Calculated properties

When As2 La1 Pd3 (C2/m, #12) is calculated with DFT-r2SCAN, the average Bader volume of La is 21.1 Å³, the average Bader volume of Pd is 17.9 Å³ and the average Bader volume of As is 18.6 Å³. We ran DFT-r2SCAN on B1 La1 Ni3 (Imma, #74) and found that its average Bader volume of La is 20.9 Å³, its average Bader volume of Ni is 14.0 Å³ and its average Bader volume of B is 8.8 Å³. We ran DFT-r2SCAN on Cu2AuSiS4 (I-42m) and found that its average Bader volume of Cu is 13.2 Å³, its average Bader volume of Au is 23.0 Å³, its average Bader volume of Si is 6.0 Å³ and its average Bader volume of S is 23.2 Å³. We ran DFT-r2SCAN on barium germanate (P1̄, #2) and found that its average Bader volume of Ba is 25.4 Å³, its average Bader volume of Ge is 8.2 Å³ and its average Bader volume of O is 17.3 Å³. We ran DFT-r2SCAN on Pd8 Pt1 V2 (C2/m, #12) and found that its average Bader volume of V is 10.0 Å³, its average Bader volume of Pd is 15.5 Å³ and its average Bader volume of Pt is 17.3 Å³. When Ti2Pt2GaAl (P-6m2) is calculated with DFT-r2SCAN, the average Bader volume of Ti is 10.4 Å³, the average Bader volume of Pt is 25.6 Å³, the average Bader volume of Ga is 12.9 Å³ and the average Bader volume of Al is 6.9 Å³. We ran r2SCAN+rVV10 on C₂H₆KNO₄S₂ (P2₁/c, #14) and found that its average Bader volume of K is 20.2 Å³, its average Bader volume of C is 10.9 Å³, its average Bader volume of O is 17.9 Å³, its average Bader volume of N is 16.0 Å³, its average Bader volume of H is 5.6 Å³ and its average Bader volume of S is 5.5 Å³. When Au3 Sb2 Te2 (P1̄, #2) is calculated with r2SCAN+rVV10, the average Bader volume of Au is 24.7 Å³, the average Bader volume of Sb is 25.5 Å³ and the average Bader volume of Te is 30.9 Å³.